Calculated properties

Task: estimate the DD-PBE0 on HSE06 geometries result for Ga-site Tc in InGaZnO4 (space group P2/m) (Ga and Zn ordered in rows, charge 0, spin 2, about Cs symmetry, nucleus: In with 6 O at 2.15 to 2.29 Å, 3.77 Å from the atom with the most spin) (remark: the isotropic part lacks core polarization).
Answer: isotropic part of the ¹¹⁵In hyperfine interaction 9.81 MHz and axial hyperfine parameter b for indium-115 (with A∥ = a + 2b) 0.72 MHz

Q: What does PBEsol on HSE06 geometries give for the In_Ga–Mn_Ga pair in GaN (gallium(III) nitride) (charge +2, spin 1, about C1 symmetry, nucleus: In with 4 N at 2.08 to 2.18 Å, part of the defect, 3.25 Å from the atom with the most spin) (remark: the isotropic part lacks core polarization)?
A: The isotropic part of the ¹¹⁵In hyperfine interaction is 44.4 MHz and the axial hyperfine parameter b for indium-115 (with A∥ = a + 2b) is 4.35 MHz.

Q: What does DD-PBE0 on HSE06 geometries give for the In_Zr defect in monoclinic zirconium dioxide (charge +1, spin 1, about C1 symmetry, nucleus: In with 6 O at 2.08 to 2.34 Å, part of the defect, 2.21 Å from the atom with the most spin) (remark: a lower, rearranged state exists; the isotropic part lacks core polarization)?
A: The isotropic part of the ¹¹⁵In hyperfine interaction is -99.9 MHz and the axial hyperfine parameter b for indium-115 (with A∥ = a + 2b) is 1.50 MHz.

Q: What does DD-PBE0 on HSE06 geometries give for the Cd_In–Cd_In pair in InP (indium(III) phosphide) (charge -1, spin 1/2, about C2v symmetry, nucleus: In with 4 P at 2.52 to 2.57 Å, 2.52 Å from the atom with the most spin, mean of 2 alike) (remark: probably depends on the cell's size; the isotropic part lacks core polarization)?
A: The isotropic part of the ¹¹⁵In hyperfine interaction is -59.6 MHz and the axial hyperfine parameter b for indium-115 (with A∥ = a + 2b) is -1.31 MHz.